Calculated properties

Formula, Symmetry, Case, Theory, Surface energy [J/m2]
Ta9Au2, R-3m, (01-18) surface, r²SCAN, 2.39
Mg-Ni-Pt compound Mg2Ni3Pt, "R-3m, No. 166", (0001) slab, r²SCAN, 1.71